First-principles data

amorphous Ga2O3, Ga atom (bonded to 5 O; 3.59 Å from the defect) at an O vacancy (charge 0; the missing O was bonded to 2 Ga; nearest metals Ga at 1.4 Å, Ga at 1.6 Å, Ga at 2.7 Å, Ga at 3.6 Å and Ga at 3.6 Å)
functional: HSE06 on r2SCAN geometries
remark: such values missed their lab check; a learned potential made the glass; the sign means little, as η is near 1
⁷¹Ga quadrupole coupling C_Q (eQV_zz/h): -16.5 MHz

amorphous Ga-Zn-O with Ga:Zn = 5:1, Ga atom (with a share of the trapped electrons; neighbours O at 1.86, 1.91 and 1.93 Å; nearest metal Ga at 2.54 Å; 3.04 Å from the defect) at interstitial H (charge -1; as a hydroxyl; nearest metals Ga at 2.3 Å, Ga at 2.3 Å, Zn at 3.0 Å, Ga at 3.0 Å and Ga at 3.1 Å)
functional: DFT-r2SCAN
remark: such values missed their lab check; a learned potential made the glass; the structure isn't a minimum in HSE06; metals trap two of the electrons
⁷¹Ga quadrupole coupling C_Q (eQV_zz/h): -17.9 MHz
ηQ: 0.42